First-principles data

- vacant O site in amorphous In–Sn–Zn oxide (In:Sn:Zn = 3:1:2), 22 sites able to capture electrons sampled, E$_F$ − E$_{CBM}$ = 0: HISS (remark: a learned potential made the glass; not checked against measurements) percentage of sites with q = +2 as the lowest-energy charge state 73 %, percentage of sites with q = 0 as the lowest-energy charge state 27 %
- an O vacancy in amorphous In-Ga-Sn-Zn oxide (In:Ga:Sn:Zn = 2:1:1:2), 24 sampled sites that can trap electrons, Fermi level at the conduction band minimum: HISS (remark: a learned potential made the glass; not checked against measurements) percentage of sites with q = +2 as the lowest-energy charge state 54 %, percentage of sites with q = 0 as the lowest-energy charge state 46 %
- oxygen vacancy (V_O) in amorphous gallium zinc oxide with Ga:Zn = 1:2, 28 sites able to capture electrons sampled, E$_F$ − E$_{CBM}$ = 0: HSE06 hybrid DFT (remark: a learned potential made the glass; not checked against measurements) percentage of sites with q = +2 as the lowest-energy charge state 21 %